Computed values

compound & space group & theory & excess of the least direct gap over the band gap by DD-r2SCANH [eV] \\
\hline
Ta₂ZnSr₃O₉ & P3̄m1 & DD-r2SCANH with spin-orbit coupling & 0.31 \\
AlCsO₂ & Fd3̄m & DD-r2SCANH with spin-orbit coupling & 0.00 \\
Li3La3W2O12 & P1 & DD-r2SCANH with spin-orbit coupling & 0.02 \\
In2PH4I3 & P3m1 & DD-r2SCANH with spin-orbit coupling & 0.29 \\
Cu2WSe4 & I-42m & DD-r2SCANH with spin-orbit coupling & 0.24 \\
CuMg2SbS4 & R3m & DD-r2SCANH with spin-orbit coupling & 0.00 \\
MgGa2Te4 & I-4 & DD-r2SCANH with spin-orbit coupling & 0.31 \\
GaAlAs2 & P-4m2 & DD-r2SCANH with spin-orbit coupling & 0.00 \\
ecandrewsite (TiZnO₃) & - & DD-r2SCANH with spin-orbit coupling & 0.02 \\
PbIrNaH₆ & P3m1 & DD-r2SCANH with spin-orbit coupling & 0.31 \\
MgLuLiN₂ & P3m1 & DD-r2SCANH with spin-orbit coupling & 0.75 \\
NaBiO2 & C2/c & DD-r2SCANH with spin-orbit coupling & 0.00 \\